Calculated properties

- the gas-phase reaction As(NHMe)3 → AsH(NHMe)2 + HN=CH2: transition-state theory on ωB97M(2)//PBE0-D3(BJ) (remark: not checked against measurements) log10 of the HPL rate constant k∞ in s⁻¹ at 200 °C -12.1, log10 of the HPL rate constant k∞ in s⁻¹ at 300 °C -7.7, log10 of the HPL rate constant k∞ in s⁻¹ at 400 °C -4.6
- aqueous cleavage of the Si-H bond of Si(OSiH3)3-H (a cluster model of silicon's native oxide) by water (helped by H3PO4), explicit solvation by 3 further H2O, 1 mol dm⁻³ etchant, by an associative mechanism: PBE0-D3(BJ)/SMD//B3LYP-D4 (remark: this method missed its lab check) Gibbs free energy barrier at 25 °C (largest rise from the reactants or any preceding minimum) 103.7 kJ mol⁻¹, log10 of the per-bond transition state theory rate in s⁻¹ at 25 °C in 1 M etchant -5.4